ordered TiTe2.5S0.5 (space group Pm) by DFT-LDA (remark: doubtful: it includes the strain energy of another functional's geometry) → energy of mixing from TiS3 and TiTe3 in the P21/m structure 19.88 meV/atom